| Crystal | Case | Theory | Remark | Total in-plane IR intensity per cell (both components added) [km/mol] |
|---|---|---|---|---|
| α-cristobalite SiO$_2$(101) slab bearing 4.9 single silanols (≡Si-OH) per square nanometer of surface | band of the Si-O stretch of OH bonded to Hf and Si (one mode per cell) at the reacting site before the step O-HfBr3* + NH3 → O-HfBr2(NH2)* + HBr (earlier: HfBr4 binds at O-H and loses Br as HBr), 1.6 nm² per periodic cell | PBEsol | not checked against measurements; less sure, as it couples to atoms that were held; rough, from few k-points | 290 |